DFT results

a Si dangling bond (backed by three O) with Al in place of the Si near the interface of SiO2 on Si0.5Ge0.5(001) strained to Si, 3.2 Å into the amorphous SiO2 from interface 2 by HSE06 (remark: one site in one model; shallow levels aren't counted) -> charge state stable throughout the band gap of Si$_{0.5}$Ge$_{0.5}$ 0.00 e